Computed values

Task: estimate the r2SCAN+rVV10 with HSE06 band edges result for R-3m PtCoO2(0001) on P2/c ScTaO4(110) (remark: this method failed a lab check: a barrier's change between two metals on one substrate).
Answer: E_c − E_F at the interface 2.08 eV and E_F − E_v at the interface 3.71 eV

Q: What does r2SCAN+rVV10 with HSE06 band edges give for the BN(0001) (layered boron nitride structure)/Cu₃Au(111) interface?
A: The E_c − E_F at the interface is 3.51 eV.

Q: What does r2SCAN+rVV10 with HSE06 band edges give for Im-3m Ta(110) on Cmcm BaCu4S3(021) (remark: this method failed a lab check: a barrier's change between two metals on one substrate)?
A: The E_c − E_F at the interface is -0.15 eV and the E_F − E_v at the interface is 1.02 eV.

Task: estimate the r2SCAN with HSE06 band edges result for VSi₂ on 4H-SiC(0001̄) (remark: this method failed its lab check).
Answer: E_c − E_F at the interface 1.57 eV and E_F − E_v at the interface 1.57 eV

Q: What does r2SCAN+rVV10 with HSE06 band edges give for Pm-3m TbMg(110) on P42/mnm MgF2(110) (remark: this method failed a lab check: a barrier's change between two metals on one substrate; 4f levels left out)?
A: The E_c − E_F at the interface is 2.02 eV and the E_F − E_v at the interface is 7.61 eV.

Task: estimate the r2SCAN+rVV10 with HSE06 band edges result for the ZrO₂(001) (tetragonal zirconia structure)/CoAl(110) interface.
Answer: E_c − E_F at the interface 1.31 eV

Task: estimate the r2SCAN+rVV10 with HSE06 band edges result for a film of TmAu(100) [Pm3̄m] on BaCu₂O₂(001) [I4₁/amd] (remark: this method failed a lab check: a barrier's change between two metals on one substrate; 4f levels left out).
Answer: E_c − E_F at the interface 0.30 eV and E_F − E_v at the interface 2.29 eV

Task: estimate the r2SCAN with HSE06 band edges result for MoNi₃ on 3C-SiC(110) (remark: this method failed its lab check).
Answer: E_c − E_F at the interface 0.54 eV and E_F − E_v at the interface 1.68 eV

Task: estimate the r2SCAN with HSE06 band edges result for Ta₂Ni on ZnO(0001) (remark: this method failed its lab check).
Answer: E_c − E_F at the interface -0.86 eV and E_F − E_v at the interface 3.36 eV

Q: What does r2SCAN with HSE06 band edges give for TiRu on 4H-SiC(0001) (remark: this method failed its lab check)?
A: The E_c − E_F at the interface is 1.44 eV and the E_F − E_v at the interface is 1.69 eV.

Q: What does r2SCAN+rVV10 with HSE06 band edges give for a film of Ni₃Se₂(011̄2) [R32] on SrBiO₃(010) [P2₁/c] (remark: this method failed a lab check: a barrier's change between two metals on one substrate)?
A: The E_c − E_F at the interface is 0.54 eV and the E_F − E_v at the interface is 0.55 eV.

Q: What does r2SCAN+rVV10 with HSE06 band edges give for Pm-3m LaZn(110) on R-3c LaAlO3(11-20) (remark: this method failed a lab check: a barrier's change between two metals on one substrate)?
A: The E_c − E_F at the interface is 0.82 eV and the E_F − E_v at the interface is 4.42 eV.